Task: estimate the DD-PBE0 on HSE06 geometries result for Sb on Hf's site in HfZrO4 (space group Pc) (polar orthorhombic phase, Hf and Zr in alternate (001) planes, charge 0, spin 1/2, about C1 symmetry, nucleus: Sb with 6 O at 2.02 to 2.33 Å, part of the defect and with the most spin) (remark: this charge is never the stable one; the isotropic part lacks core polarization).
Answer: isotropic ¹²¹Sb hyperfine coupling constant 15732 MHz and anisotropic ¹²¹Sb hyperfine constant b (A∥ = a + 2b) 82.0 MHz

Q: What does PBEsol on HSE06 geometries give for antimony replacing germanium adjacent to a vacant germanium site (Sb_Ge–Va_Ge) in rutile GeO2 (space group No. 136) (charge -2, spin 1/2, about C1 symmetry, nucleus: Sb with 6 O at 1.86 to 2.04 Å, part of the defect, 4.44 Å from the atom with the most spin) (remark: the isotropic part lacks core polarization; in a test radical the isotropic part was over 25% off the all-electron value)?
A: The isotropic ¹²¹Sb hyperfine coupling constant is -11.1 MHz and the anisotropic ¹²¹Sb hyperfine constant b (A∥ = a + 2b) is 0.19 MHz.